{"compound": "rhombohedral KSn2SbTe", "space_group": "R3m", "method": "r2SCAN+rVV10", "density [g/cm³]": 5.19, "energy above competing phases [meV/atom]": 35, "cohesive energy [eV/atom]": 3.06}
{"compound": "rhombohedral Bi2Po2S", "space_group": "R-3m", "method": "HSE", "theoretical least direct gap [eV]": 0.32}
{"compound": "monoclinic HgCl2·H2O", "space_group": "P2_1", "method": "r2SCAN+rVV10", "density [g/cm³]": 4.61, "energy above competing phases [meV/atom]": 34, "cohesive energy [eV/atom]": 2.74}
{"compound": "rhombohedral potassium metaborate (KBO2)", "space_group": "R-3c", "method": "r2SCAN+rVV10", "formation energy [eV/atom]": -2.5, "experimental value": "formation enthalpy = -994.96 kJ/mol (298 K)"}